Simulation summary

crystal  symmetry  system  method  remark  result  experiment
Mg2Rh2Zn  P4/mbm  (100) surface, 12.9 Å film  r2SCAN+D3(BJ)-ATM  -  surface energy σ 1.93 J m-2  -
Cs2AlH5 (cesium aluminum hydride)  #123  -  MGGAC  -  conduction-band effective mass 0.66 m_e  -
Au5Zn4Ge (gold zinc germanide)  #123  neutral gold monovacancy (V_Au) (site 1 of 3), 40 atoms per supercell, pure elements as reference  DFT-r2SCAN  -  formation energy E_f 0.44 eV  -
ordered BeSn0.5Si0.5SbAs  #1  -  DFT-r2SCAN  -  ΔE_f -0.10 eV/atom  -
intermetallic RuCuAl2(110) surface  #225  8.4 Å thick  DFT-r2SCAN  -  mean NN distance 2.520 Å; film thickness measured between the outermost atomic centers 6.458 Å; minimum interatomic distance 2.478 Å  -
Ir3Ni3GeSi5  #25  -  DFT-PBEsol  -  average volume per atom 12.7 Å^3/atom  -
ZrPtSi (zirconium platinum silicide)  #62  arsenic-on-silicon substitution (As_Si), 1 of 8 replaced  optPBE-vdW  -  substitution energy E_sub 0.57 eV  -
intermetallic Nb3WMo2(001) surface  #74  13.6 Å thick  DFT-r2SCAN  -  electronic density of states near the Fermi level (within about 0.2 eV) 0.832 states/eV per atom  -
CaCO3-IIIb(010) surface  #2  12.1 Å thick  MACE-MPA-0 (machine-learned potential)  -  surface energy σ 0.51 J m-2  CaCO3 (R-3c): surface energy = 0.23 J/m² (experimental)
intermetallic Ba2RhNi  #160  -  PET-OMat-S (machine-learned potential)  -  elastic constant C11 60.75 GPa; elastic constant C12 20.74 GPa; elastic constant C13 -0.06 GPa; elastic constant C33 -0.21 GPa; elastic constant C44 -0.02 GPa  -
Sc3Te2Se2  #12  -  MACE-MPA-0 (machine-learned potential)  -  ΔE_f -1.49 eV/atom  -
spinel MnO2(001) surface  -  4.0 Å thick  r2SCAN+rVV10  not the ground state  ionisation energy 5.96 eV  -